First-principles data

Ru substituting for Co at the B20 CoSi(001)/Ti-terminated TiN(111) coincidence interface, most stable site, solute coverage 1 atom per 1.15 nm², 6:15 coincidence cell, 0° rotation, TiN strained 1.5% and -2.4%; r²SCAN (remark: an idealized interface, with no sites tried inside the TiN; r2SCAN probably overstates its magnetism; the host has moments that may be an artifact; the interface was relaxed in a higher electronic state); distance between the ruthenium solute and its closest silicon neighbor 2.40 Å; distance between the ruthenium solute and its closest cobalt neighbor 2.69 Å; distance between the ruthenium solute and its closest titanium neighbor 2.95 Å; Bader charge on the Ru solute atom -0.93 e; Hirshfeld magnetic moment of the Ru solute 0.07 μB; atomic volume of the Ru solute (Voronoi) 13.1 Å³